Calculated properties

Within r2SCAN+rVV10, Ca2CuGa intermetallic (Pmc2_1) is found to have a mean surface energy of the equilibrium shape of 0.885 J/m², a share of the equilibrium shape on its main form of face of 25 %, a flatness of the equilibrium shape of 1.03, an elongation of the equilibrium shape of 1.11, a sphericity of the equilibrium shape of 0.95 and a formation energy of a 5 nm particle of -0.123 eV per atom.
the molybdenum chromium boride MoCrB2 (I4_1md) was studied in r2SCAN, where its mean surface energy of the equilibrium shape equals 2.99 J/m², its flatness of the equilibrium shape equals 1, its elongation of the equilibrium shape equals 1.01, its sphericity of the equilibrium shape equals 0.94 and its formation energy of a 5 nm particle equals -0.220 eV per atom.
Within r2SCAN+rVV10, the scandium zirconium nitride ScZr7N8 (C2/m) is found to have a mean surface energy of the equilibrium shape of 1.86 J/m², a flatness of the equilibrium shape of 1, an elongation of the equilibrium shape of 1, a sphericity of the equilibrium shape of 0.81 and a formation energy of a 5 nm particle of -1.858 eV per atom.
tantalum metal (Ta) (Im-3m) was studied in r2SCAN, where its mean surface energy of the equilibrium shape equals 2.663 J/m², its share of the equilibrium shape on its main form of face equals 55 %, its flatness of the equilibrium shape equals 1, its elongation of the equilibrium shape equals 1, its sphericity of the equilibrium shape equals 0.97 and its formation energy of a 5 nm particle equals 0.372 eV per atom. As measured, it has a mean surface energy of 2.5 J/m² (solid at melting point).
Ta4NiGa intermetallic (I422) was studied in r2SCAN, where its mean surface energy of the equilibrium shape equals 2.65 J/m², its share of the equilibrium shape on its main form of face equals 40.4 %, its flatness of the equilibrium shape equals 1.01, its elongation of the equilibrium shape equals 1, its sphericity of the equilibrium shape equals 0.98 and its formation energy of a 5 nm particle equals 0.076 eV per atom.
PdSbO4 (Cmmm) was studied in r2SCAN, where its mean surface energy of the equilibrium shape equals 0.76 J/m², its share of the equilibrium shape on its main form of face equals 59 %, its flatness of the equilibrium shape equals 2.82, its elongation of the equilibrium shape equals 1.06, its sphericity of the equilibrium shape equals 0.75 and its formation energy of a 5 nm particle equals -0.931 eV per atom.
WO3 (P4/nmm) was studied in r2SCAN, where its mean surface energy of the equilibrium shape equals 0.48 J/m², its share of the equilibrium shape on its main form of face equals 81 %, its flatness of the equilibrium shape equals 1.932, its elongation of the equilibrium shape equals 1, its sphericity of the equilibrium shape equals 0.83 and its formation energy of a 5 nm particle equals -2.243 eV per atom.
Within r2SCAN, Fe8Ga intermetallic (R-3) is found to have a mean surface energy of the equilibrium shape of 2.379 J/m², a flatness of the equilibrium shape of 1, an elongation of the equilibrium shape of 1.01, a sphericity of the equilibrium shape of 0.97 and a formation energy of a 5 nm particle of 0.155 eV per atom.
TaPt2 (Cmcm) was studied in r2SCAN, where its mean surface energy of the equilibrium shape equals 2.24 J/m², its share of the equilibrium shape on its main form of face equals 21 %, its flatness of the equilibrium shape equals 1.01, its elongation of the equilibrium shape equals 1.17, its sphericity of the equilibrium shape equals 0.93 and its formation energy of a 5 nm particle equals -0.525 eV per atom.
Within PBEsol, the zirconium silicide Zr3Si2 (P4/mbm) is found to have a mean surface energy of the equilibrium shape of 2.165 J/m², a share of the equilibrium shape on its main form of face of 37 %, a flatness of the equilibrium shape of 1.04, an elongation of the equilibrium shape of 1, a sphericity of the equilibrium shape of 0.96 and a formation energy of a 5 nm particle of -0.655 eV per atom.
cubic zinc(II) selenide (face: (2 1 0)) was studied in r2SCAN+rVV10, where its mean surface energy of the equilibrium shape equals 0.56 J/m², its share of the equilibrium shape on its main form of face equals 98 %, its flatness of the equilibrium shape equals 1, its elongation of the equilibrium shape equals 1, its sphericity of the equilibrium shape equals 0.91 and its formation energy of a 5 nm particle equals -0.725 eV per atom. Experiment gives it a surface energy of 0.6 J/m² ((110) face, fracture energy, fracture experiments).
the lanthanum ruthenium germanide LaRuGe (P4/nmm) was studied in r2SCAN, where its mean surface energy of the equilibrium shape equals 0.78 J/m², its share of the equilibrium shape on its main form of face equals 51 %, its flatness of the equilibrium shape equals 2.62, its elongation of the equilibrium shape equals 1, its sphericity of the equilibrium shape equals 0.80 and its formation energy of a 5 nm particle equals -0.580 eV per atom.
Within r2SCAN, Sc3SiS2 (C2/m) is found to have a mean surface energy of the equilibrium shape of 0.72 J/m², a flatness of the equilibrium shape of 1, an elongation of the equilibrium shape of 1.01, a sphericity of the equilibrium shape of 0.81 and a formation energy of a 5 nm particle of -1.569 eV per atom.
the scandium tin oxide Sc3SnO (Pm-3m) was studied in r2SCAN+rVV10, where its mean surface energy of the equilibrium shape equals 1.207 J/m², its share of the equilibrium shape on its main form of face equals 42 %, its flatness of the equilibrium shape equals 1, its elongation of the equilibrium shape equals 1, its sphericity of the equilibrium shape equals 0.95 and its formation energy of a 5 nm particle equals -1.497 eV per atom.